Computed values

| Crystal | Symmetry | System | Method | Remark | Result |
|---|---|---|---|---|---|
| akimotoite (MgSiO3) | R-3 | +1.5% uniaxial strain along [1-100] | rigid-ion Morse (force field) | - | strain energy per atom 1.146 meV atom⁻¹; σ (uniaxial, tension positive) 2.533 GPa |
| Si2CGe | P-4m2 | -1.5% uniaxial strain along [100] | r2SCAN meta-GGA | - | c 9.989 Å; ρ 3.909 g/cm³; mean nearest-neighbor separation 2.101 Å; shortest center-to-vertex distance in the Ge coordination polyhedron 2.283 Å; longest Ge–X distance (X = first-shell neighbor) 2.302 Å; avg. transverse strain εT 0.336 % |
| Ge1 Sb2 Se2 Te2 | R-3m | - | DFT-LDA | - | compression modulus 59 GPa |
| ordered In0.8Al0.2As | I-4m2 | - | r2SCAN meta-GGA | - | lattice parameter a 4.256 Å; c 30.09 Å; ρ 5.244 g/cm³; mean nearest-neighbor separation 2.592 Å |
| Co2 Ge2 Ta1 Ti1 | P4mm | at the lattice parameters of TiTaV2Ge2 | r2SCAN meta-GGA | - | total magnetic moment per atom 0.59 μB per atom |
| Al1 Bi1 Li1 O6 Sc1 | R3 | - | DFT (PBEsol) | - | conduction-band effective mass 0.42 m0 |
| O1 Pd1 Ti2 Zr1 | I4/mcm | - | DFT (PBEsol) | - | lowest ω_opt(Γ) (< 0 if imaginary) 81.60 1/cm; phonon contribution to the basal-plane electrical resistivity at room temperature 58.62 uOhm cm; phonon-limited electrical resistivity ρc at room temperature 50.72 uOhm cm; EPC constant λ 0.436; electron mean free path (EMFP) at room temperature 3.025 nm |
| Cs1 F4 Tl1 Zn1 | I4mm | - | DSH | - | calculated band gap 7.36 eV |
| Fe1 Hf1 Mn1 P2 | F222 | - | r2SCAN+rVV10 | - | volume 12.6 Å3/atom |
| tetrapalladium sulfide | P-421c | +2% axial strain in the [110] direction | DFT (PBEsol) | - | lowest ω_opt(Γ) (< 0 if imaginary) 57.76 1/cm |
| Ti3Sb | Pm-3m | - | r2SCAN meta-GGA | - | lattice parameter a 4.141 Å; ρ 6.206 g/cm³; mean nearest-neighbor separation 2.928 Å |
| Al1 Ba1 Pt1 Sn2 | Imm2 | - | r2SCAN+SOC | doubtful: it includes the strain energy of another functional's geometry | ΔHf -0.73 eV/atom |